crystal & space group & case & functional & cell volume per atom [A^3/atom] \\
\hline
Al$_3$BN$_4$ & #6 & under 6 GPa pressure & PBE & 9.2 \\